crystal & space group & functional & g(E$_{F}$) [per eV per atom] \\
\hline
Mg$_{16}$GaAl$_{12}$ & R3m, rhombohedral & r2SCAN & 0.35 \\
Ag$_{5}$SbO$_{4}$ & C2/m, monoclinic & r2SCAN & 0.12 \\
CeAuPb & P63/mmc & r2SCAN & 0.33 \\
SrNi$_{2}$In$_{9}$ & P6/mmm, hexagonal & r2SCAN & 0.41 \\
LaZn$_{3}$Ga$_{3}$ & P2$_{1}$/m, monoclinic & r2SCAN & 0.27 \\
La$_{2}$Pt$_{6}$GeB & I4mm, tetragonal & r2SCAN & 0.42 \\
La$_{3}$ZnIn & Cmcm, orthorhombic & r2SCAN & 0.78 \\
TbRuAsO & P4/nmm, tetragonal & r2SCAN & 0.23 \\
Ca2Zn2In & Cmmm & r2SCAN & 0.46 \\
ZnGa6Sn2 & C2/m & r2SCAN & 0.40 \\
NbNiAu & P$\bar{6}$m2, hexagonal & r2SCAN & 0.74 \\
Pr2MoC2 & P42/mnm & r2SCAN & 0.46 \\